At the r2SCAN+rVV10//rev-vdW-DF2 level, the O-transfer step from adsorbed CHCO to the Ir(111) surface, CHCO* → CHC* + O* (remark: not checked against measurements) shows a reaction energy relative to isolated adsorbed species, without coadsorbate interactions of 0.48 eV.
At the DFT-PBEsol level, calcium- and hafnium-codoped wurtzite AlN, with 25% and 25% of cation sites occupied, respectively (stress-free, one quasi-random Al24Ca12Hf12N48 cell, lowest unconstrained path found for polarization reversal in 48 formula units) (remark: not checked against measurements) shows a polarisation switching barrier of 33.2 meV per formula unit.
According to r2SCAN+rVV10, one Ar atom in SiO2 in non-crystalline form (at one cell's lowest site, centred 3.12 Å from the nearest atom of the undisturbed glass, closest contact Ar to O 3.15 Å) (remark: not checked against measurements; a learned potential made the glass) has an E_sol (vs. free gas, < 0 if bound) of -0.25 eV and a ZPE term in the dissolution energy of 0.01 eV.
According to DFT-r2SCAN, carbon at the coincidence-lattice interface of rhodium (111) with the nitrogen-terminated (111) face of TiN (substituting for Rh 2.0 Å from the interface plane, one solute atom per 1.00 nm², matched at 16:13 surface cells, rotated by 13.9°, TiN strained by -0.4% and -0.4%) (remark: not checked against measurements; an idealized interface, with no sites tried inside the TiN; the solute relaxes over 1 Å off that site) has a solute binding energy relative to an interstitial site in bulk Rh, negative if bound of -0.10 eV.
According to optB88-vdW//rev-vdW-DF2, the H-transfer step from adsorbed CH2CHCHCHO to the Ru(0001) surface, CH2CHCHCHO* → CH2CHCHCO* + H* (remark: not checked against measurements) has a reaction energy relative to isolated adsorbed species, without coadsorbate interactions of -0.27 eV.
At the HISS level, S on O's site in monoclinic HfO2 (P21/c) (on the O site with 3 Hf neighbours at a mean 2.08 Å, net spin 0 μB at charge 0 and 1 μB at charge -1) (remark: from an extrapolated curve; such barriers missed their lab check, and real ones can be far lower) shows a height of the crossing point above the initial-state minimum in the configuration coordinate diagram, electron capture at q = 0 of 0.11 eV and a Marcus barrier height for electron trapping at the defect with charge 0 of 0.13 eV.
According to r2SCAN+rVV10//rev-vdW-DF2, the surface reaction CH3CH2CH_ads → CH3CH2C_ads + H_ads on Al3Sc(111), Al/Sc termination (remark: the same calculation in rev-vdW-DF2 missed its lab check) has an activation energy from the adsorbed reactant of 1.43 eV.
At the DFT-HSE06 level, Bi-for-Se substitution in suspended single-layer SnSe with puckered (phosphorene-like) structure (remark: not checked against measurements) shows a neutral-defect formation energy with μ_Bi and μ_Se from solid Bi and solid Se of 1.95 eV.
At the binary-encounter-Bethe (BEB) theory on Hartree-Fock orbitals with an ωB97M-V threshold level, gaseous GeH2(NH2)2 (name: diaminogermane) (remark: not checked against measurements) shows a total ionization cross section at an incident electron energy of 70 eV of 9.40 Å², a total ionization cross section at an incident electron energy of 100 eV of 9.07 Å², a total ionization cross section at an incident electron energy of 200 eV of 7.11 Å², a total ionization cross section at an incident electron energy of 500 eV of 4.12 Å² and a total ionization cross section at an incident electron energy of 1000 eV of 2.48 Å².
At the DFT-r2SCAN level, a Ga atom (neighbours O at 1.86, 1.91 and 2.07 Å; nearest metal Zn at 3.17 Å; 1.57 Å from the defect) with the most spin in its sphere at an O vacancy (charge +1; the missing O was bonded to 2 Ga and 1 Zn; nearest metals Ga at 1.6 Å, Zn at 2.6 Å, Ga at 2.7 Å, Ga at 3.1 Å and Zn at 3.2 Å) in a-GaZnO (Ga:Zn = 1:1) (remark: a learned potential made the glass; this form is never the stable one in HSE06) shows a local s spin magnetization inside the PAW sphere of 0.210 electrons, a p contribution to the atom's net spin in its projector augmented-wave (PAW) sphere of 0.118 electrons and a d-orbital spin population in the atom's PAW sphere of 0.000 electrons.
At the DFT-r2SCAN level, an H at an O vacancy site in amorphous In Ga oxide with In and Ga in the atomic ratio 1:2 (charge 0, with H bonded to Ga at 1.63 Å, In at 2.06 Å, and 2.64 Å from the nearest O) (remark: a learned potential made the glass) shows a Bader charge on H of -0.47 e.
At the HSE06 ΔSCF on r2SCAN+rVV10 geometries level, a Mo atom (bonded to 4 N) of intact adsorbed Mo(NMe2)4 on a-Al2O3 (7.2 OH/nm²) (coverage 0.90 per nm²) (remark: not checked against measurements; one small patch, and a learned potential made the glass; the surface is metastable, as it has a lower form; at best metastable, as a reacted form is lower; less sure for a transition metal in a compound) shows a core-level Mo 3d5/2 binding-energy shift (relative to Mo bonded to 4 N in gaseous Mo(NMe2)4) of 0.91 eV.
According to transition-state theory on r2SCAN+rVV10, the reaction Si-O + HBr → Si-Br + H-O of one molecule with one Si-O bond in amorphous organosilicate dielectric (SiCOH) with a CH2 bridge fraction of 0.25 (model composition Si32C16O48H32) (at one 1.62 Å bond picked for a low product, with the attacked Si bonded to 4 O, and the leaving O to 2 Si at an angle of 131° to the bond) (remark: not checked against measurements; the glass is a bond-switching model; may be several orders of magnitude too high; the highest of 2 saddles; rough, as the saddle's unstable mode wasn't resolved; no tunnelling or back reaction) has a common logarithm of the rate constant in s⁻¹ at T = 25 °C, given a molecule neighboring the bond of -22.2 and a log₁₀ of the pseudo-first-order rate constant per bond in s⁻¹, in equilibrium with gas at 1 bar and 25 °C of -22.6.
According to rev-vdW-DF2, a single oxygen atom substituted into the rhodium lattice 4.0 Å beneath the (110) face (O relaxes off the site) (remark: this method missed its lab check on pure metals) has an O-for-Rh substitutional energy with μ(O) = E(H2O, gas) − E(H2, gas) and μ(Rh) = E(solid Rh) per atom of 3.51 eV and a segregation energy ΔE_seg referenced to a like site 5.2 Å beneath the surface (negative values favour this site) of 0.03 eV.
At the r2SCAN with semicore states level, a Ga atom (bonded to 4 O at 1.82 to 1.94 Å) in amorphous In-Ga-Zn oxide (In:Ga:Zn = 1:3:2) (defect-free, quenched sample 1) (remark: such values missed their lab check; a learned potential made the glass) shows a NQCC C_Q for Ga-71 of -22.0 MHz.
At the DD-PBE0 on HSE06 geometries level, V_{Ga}-V_{O} in monoclinic IGZO (#10) (Ga and Zn ordered in rows, charge 0, spin 1/2, on the O site with 2 Ga and 2 Zn at a mean 1.99 Å, about C1 symmetry, nucleus: Zn with 4 O at 1.96 to 1.99 Å, 1.99 Å from the atom with the most spin) shows a zinc-67 nuclear quadrupole coupling constant (NQCC) of 10.3 MHz and a local spin population from Voronoi analysis of 0.003 electrons.
At the HSE06 ΔSCF level, a Si atom (bonded to 4 O at 1.59 to 1.62 Å; 4.3 Å into the amorphous SiO2 from the interface at the Si face (0001) of 4H-SiC) in a stack of SiO2/4H-SiC stack with (0001) and (000-1) interfaces (model 3) (remark: atoms' shifts narrowly missed their lab check; one small model of the interface; the frozen core made Si's shifts 12% too large in test molecules; includes this model's interface dipole) shows a ΔE_B(Si 2p) referenced to the average line position inside the 4H-SiC layer of 2.63 eV.
According to optB88-vdW//rev-vdW-DF2, Si(CH3)2* on Cu(111) (remark: the same calculation in rev-vdW-DF2 missed its lab check) has a formation energy E_f with respect to gaseous CH4, SiH4 and H2 of 0.21 eV.
At the DFT-r2SCAN level, Pd_{i} in silicon-I (in the lowest form on its migration path) (remark: this method missed its lab check) shows a diagonal component of the isotropic elastic dipole tensor, P_11 = P_22 = P_33 (charge state 0, positive for lattice expansion) of 4.7 eV.
At the r2SCAN+rVV10 level, P21/c Hf0.5Zr0.5O2 with 9.38% of the cations replaced by Ti (stress-free, one quasi-random Zr15Hf14Ti3O64 cell) shows a lattice parameter β of the monoclinic cell of 99.3 deg and a cell volume normalised by the number of cation sites of 34.19 Å3.
At the r2SCAN+rVV10 level, SiHMe3 adsorbed on bare W(110) (coverage 0.88 per nm², intact) (remark: at best metastable, as a reacted form is lower in r2SCAN+rVV10) shows a net charge of the adsorbed species by Bader partitioning of -0.06 e and a change in surface work function due to the adsorbate of -0.57 eV.
At the r2SCAN-D4/SMD//B3LYP-D4 with no outer waters level, the reaction [Ni(H2O)6]²⁺ + C3H4N2 ⇌ [Ni(C3H4N2)(H2O)5]²⁺ + H2O in aqueous solution (ligand, in any protonation state: imidazole) (remark: the same calculation in ωB97M-V/SMD missed its lab check; the method's mean absolute error on like measurements is 8.8 log units) shows a base-10 logarithm of the binding constant K at 25 °C of 5.8.
According to RPBE//r2SCAN+rVV10, the reaction Hf* + 4 F* + 2 SiCl4(g) → Hf vacancy + HfF2Cl2(g) + 2 SiFCl3(g) at a top Hf atom (originally bonded to 6 F) on (100) surface of HfF4 (1.52 nm² cell) (remark: r2SCAN+rVV10 missed its lab check on which materials etch) has an energy of the overall reaction per atom removed of 0.31 eV.
At the RPBE + defect scattering theory level, C_{i} in cubic Al2Ca intermetallic (#227) (remark: not checked against measurements) shows a residual resistivity per atomic percent in the dilute limit of 14.7 μΩ cm per at.%.
According to PBEsol + Boltzmann transport with a constant relaxation time, tetragonal potassium copper selenide KCu2Se2 (#139) (r2SCAN structure) (remark: the same calculation in r2SCAN missed its lab check on Hall coefficients for a constant mean free path; so anisotropic that a polycrystal's value can lie far from the mean) has an ordinary Hall coefficient R_0 at 295 K in a weak field parallel to a (negative for electron-like carriers) of 8.70 ×10⁻¹⁰ m³/C, a 295 K low-field ordinary Hall coefficient (B along c, electrons negative, holes positive) of 2.41 ×10⁻¹⁰ m³/C and an orientation-averaged normal Hall coefficient at 295 K (low field, negative for n-type conduction) of 6.61 ×10⁻¹⁰ m³/C.
According to DFT-r2SCAN, Mo_{Ge} in quartz-type germanium dioxide has a Mo–O nearest-neighbour bond length for charge +2 of 1.77 Å, an off-centre displacement of the Mo atom at charge +2 of 0.01 Å, a Mo–O nearest-neighbour bond length for charge +1 of 1.83 Å, an off-centre displacement of the Mo atom at charge +1 of 0.01 Å, a Mo–O nearest-neighbour bond length for charge 0 of 1.91 Å and an off-centre displacement of the Mo atom at charge 0 of 0.07 Å.
At the ωB97X-D3(BJ) level, gaseous Ti(NH2)(NMe2)2⁺ (singlet, cation of: amidobis(dimethylamido)titanium) shows a zero-point vibrational energy of 5.197 eV.
At the RPBE//rev-vdW-DF2 level, the reaction EtCpH* → (EtCp)* + H* on Co(0001) (EtCpH: 1-ethylcyclopentadiene) (remark: not checked against measurements) shows a reaction energy relative to isolated adsorbed species, without coadsorbate interactions of -0.60 eV.
According to B2GP-PLYP-D3(BJ)//ωB97X-D3(BJ), gaseous BMe(OiPr) (name: isopropoxo(methyl)boron) (remark: not checked against measurements) has a vertical ionization energy of 7.12 eV, an adiabatic IE of 5.37 eV, an adiabatic electron affinity of 0.06 eV and an anion vertical electron detachment energy (VEDE) of 0.34 eV.
At the RPBE//rev-vdW-DF2 level, *MoOI4 → *MoI4 + *O on Mo3Si(110) (Si-terminated) shows an activation energy from the adsorbed reactant of 0.52 eV and an E_TS relative to the gas-phase reactant of -1.68 eV.
According to ωB97M-V with measured sublimation enthalpies and rev-vdW-DF2's formation energy of the solid, the reaction Ru(acac)3(g) + SiH4(g) → RuSi(s) + 3 CH3CHO(g) + 3 C2H4(g) + 3 CO(g) + 1/2 H2(g) (acac: acetylacetonate) (remark: this method missed its lab check) has a reaction enthalpy at 298 K of 2.60 eV.
According to rev-vdW-DF2//PBE0-D3(BJ), the gas-phase reaction SiH2Br2 → SiBr2 + H2 (remark: the same calculation in ωB97M-V missed its lab check on main-group barriers) has an enthalpy of activation at 298 K for a single step of 256.2 kJ mol⁻¹.